Computed values

B-doped wurtzite Al₀.₆₇Sc₀.₃₃N with B on 8.33% of cation sites, (0001)-oriented film at +1% biaxial strain, single Al₂₈Sc₁₆B₄N₄₈ special quasirandom structure
functional: r2SCAN+rVV10
remark: not checked against measurements
static dielectric tensor component ε_11 = ε_22 at constant strain (3 ∥ c): 10.23
ε_zz (static, z ∥ c) at constant strain: 17.29